First-principles data

MACE-MPA-0 (machine-learned potential) gives Ir3Co4Rh [P4mm, No. 99] a B_0 of 274 GPa.
PET-OMat-S (machine-learned potential) predicts that CsErCdSe3 [Cmcm] has a B_0 of 22 GPa.